First-principles data

r²SCAN on HSE06 geometries run on rutile titanium dioxide (space group P4_2/mnm, tetragonal), Hg_Ti, charge -1, spin 1/2, about Ci symmetry, nucleus: Ti with 6 O at 1.91 to 1.99 Å, 3.56 Å from the atom with the most spin, mean of 2 alike (remark: this charge is never the stable one) finished: nuclear quadrupole coupling constant C_Q of ⁴⁷Ti = -13.6 MHz, site spin magnetisation (Voronoi-cell integration) = 0.002 electrons
r²SCAN on HSE06 geometries run on tetragonal SrTiO3 (space group I4/mcm), Os on Ti's site, charge +3, spin 1/2, about C1 symmetry, nucleus: Ti with 6 O at 1.86 to 2.11 Å, 4.0 Å from the atom with the most spin, mean of 2 alike (remark: not checked against measurements; some of the distortion may be the host's own) finished: nuclear quadrupole coupling constant C_Q of ⁴⁷Ti = 21.1 MHz